Simulation summary

We ran PBE+D3(BJ) on Mo1 Se1 Te1 in P-3m1 (+1% biaxial strain in the (0001) plane) and found that its unit-cell parameter a is 3.420 Å, its c is 13.17 Å, its theoretical density is 7.532 g/cm^3, its average nearest-neighbor distance ⟨dNN⟩ is 2.603 Å, its shortest Te–neighbor distance in the first coordination shell is 2.713 Å and its longest Te bond length in the first coordination shell is 2.713 Å.
When MgGeN2 in P3m1 (+0.5% biaxial strain in the (0001) plane) is calculated with DFT (PBEsol), the lowest optical-branch frequency at the BZ center (negative for an imaginary mode) is 155.8 cm-1.
We ran PET-MAD-S 1.6 (machine-learned potential) on Ga1 Mg2 Tl1 in F-43m and found that its volume per atom is 22.8 A^3/atom.
We ran GW (G0W0@PBE) on BiF3 in Fm-3m and found that its computed E_gap is 5.58 eV.
We ran DFT-LDA on ZnSnO2 in I4mm and found that its average electron effective mass is 0.24 m0.
When In1 N6 Sc2 Y3 in Cm is calculated with SevenNet-0 (machine-learned potential), the E_form is -1.45 eV/atom.
We ran DFT (PBEsol) on CeMo2CSi2 in P4/mmm (+0.5% biaxial strain in the (110) plane) (remark: doubtful) and found that its N(E) within ~0.2 eV of EF is 0.796 states/eV per atom.
When Ge2 N2 O1 in Cmc2_1 (+3% uniaxial strain along [010], other dimensions held) is calculated with DFT (PBEsol), the total energy per atom referenced to zero strain is 5.048 meV atom⁻¹ and the axial stress under uniaxial loading (tensile positive) is 4.420 GPa.